[PBEsol ΔSCF on r²SCAN+rVV10 geometries] bare Ir(111), surface Ir atom (bonded to H and 9 Ir, and to C of the adsorbate; level with the adsorbate-free surface's top heavy atom) beside intact adsorbed RuCp2, coverage 0.98 per nm² (remark: its lab check passed, but had no case like this; partly dissociated, with a bond stretched by over 18%; at best metastable, as a reacted form is lower): Ir 4f7/2 binding energy (referenced to the Fermi level, calibrated to one measured line) = 60.54 eV, ΔE_B(Ir 4f7/2) relative to the substrate line = -0.27 eV